compound & symmetry & system & functional & remark & result \\
\hline
TiOCl & Pmmn & +3% biaxial strain in the (001) plane, other dimensions held & DFT (LDA) & - & electronic DOS in a window of about ±0.2 eV centered on the Fermi energy 0.508 states/eV per atom; ⟨σ$_∥$⟩ (tension positive) 6.422 GPa \\
CuAlAsI & No. 160 & - & PBE+D3(BJ) & - & electronic DOS in a window of about ±0.2 eV centered on the Fermi energy 0.355 states/eV per atom; average Fermi velocity 7.216 10⁵ m/s \\
Hf$_2$S$_2$SeTe & - & sheet, ε$_{biax}$ = -2.4% in plane & DFT-PBE & - & electronic DOS in a window of about ±0.2 eV centered on the Fermi energy 0.184 states/eV per atom; total energy per atom referenced to zero strain 12.98 meV/atom; mean in-plane 2D stress (positive = tensile) -2.111 N/m \\
Sc3NiC4 & Immm & - & DFT-PBEsol & - & electronic DOS in a window of about ±0.2 eV centered on the Fermi energy 0.275 states/eV per atom \\
ordered Ta$_{0.8}$Nb$_{0.2}$C & No. 187 & with the lattice vectors of Ta$_4$NbN$_5$ & DFT-PBEsol & - & electronic DOS in a window of about ±0.2 eV centered on the Fermi energy 0.718 states/eV per atom; polycrystalline shear modulus in the Voigt-Reuss-Hill approximation 168.0 GPa; aggregate Young's modulus Y (VRH) 440.0 GPa; second-order elastic constant C$_{11}$ 641.3 GPa; second-order elastic constant C$_{12}$ 268.1 GPa; second-order elastic constant C$_{13}$ 197.5 GPa \\
AlCu & No. 59 & biaxial ε$_∥$ = +3.6%, (010) plane & DFT-PBE & - & electronic DOS in a window of about ±0.2 eV centered on the Fermi energy 0.287 states/eV per atom; average Fermi velocity 8.446 10⁵ m/s; ⟨σ$_∥$⟩ (tension positive) 2.886 GPa \\
Ti$_2$Co$_3$Al$_3$ & No. 115 & biaxial ε$_∥$ = +1.5%, (001) plane & DFT-PBEsol & - & electronic DOS in a window of about ±0.2 eV centered on the Fermi energy 0.987 states/eV per atom \\
Ga$_2$InN$_3$ & No. 164 & with the lattice vectors of Sc$_2$InN$_3$ & DFT (LDA) & doubtful & electronic DOS in a window of about ±0.2 eV centered on the Fermi energy 0.080 states/eV per atom \\
WC-type VN & No. 187 & - & LAK & doubtful & electronic DOS in a window of about ±0.2 eV centered on the Fermi energy 0.096 states/eV per atom \\
Th$_2$SbO$_2$I & No. 99 & with the lattice vectors of Th$_2$AsO$_2$I & DFT-PBEsol & - & electronic DOS in a window of about ±0.2 eV centered on the Fermi energy 0.094 states/eV per atom; polycrystalline shear modulus in the Voigt-Reuss-Hill approximation 56.32 GPa; aggregate Young's modulus Y (VRH) 137.5 GPa; second-order elastic constant C$_{11}$ 173.1 GPa; second-order elastic constant C$_{12}$ 71.66 GPa; second-order elastic constant C$_{13}$ 58.72 GPa \\
ZrSnSe$_4$ & - & sheet & RPBE & - & electronic DOS in a window of about ±0.2 eV centered on the Fermi energy 0.188 states/eV per atom \\
NdS & Fm-3m & +2% biaxial strain in the (001) plane, other dimensions held & DFT-PBE & - & electronic DOS in a window of about ±0.2 eV centered on the Fermi energy 1.708 states/eV per atom; average Fermi velocity 1.404 10⁵ m/s; spin polarization ratio near the Fermi energy 83.49 %; largest single-site spin moment (m$_{max}$) 3.247 μ_B; total energy per atom referenced to zero strain 6.994 meV/atom; ⟨σ$_∥$⟩ (tension positive) 2.563 GPa \\
MgAg$_2$ & No. 71 & uniaxial strain ε = -0.75% along [001] & DFT (LDA) & - & electronic DOS in a window of about ±0.2 eV centered on the Fermi energy 0.292 states/eV per atom; average Fermi velocity 12.34 10⁵ m/s; total energy per atom referenced to zero strain 0.026 meV/atom; axial stress under uniaxial loading (tensile positive) -0.493 GPa \\
WMoN2 & P-3m1 & at 16 GPa & PBE+SOC & - & electronic DOS in a window of about ±0.2 eV centered on the Fermi energy 0.428 states/eV per atom; average Fermi velocity 7.444 10⁵ m/s \\
AgIn & No. 166 & - & DFT-r2SCAN & - & electronic DOS in a window of about ±0.2 eV centered on the Fermi energy 0.350 states/eV per atom \\
bcc Ir & - & - & DFT-PBE & - & electronic DOS in a window of about ±0.2 eV centered on the Fermi energy 1.719 states/eV per atom; spin polarization ratio near the Fermi energy -17.20 %; largest single-site spin moment (m$_{max}$) 0.460 μ_B; total energy with respect to the face-centered cubic phase 617.2 meV/atom \\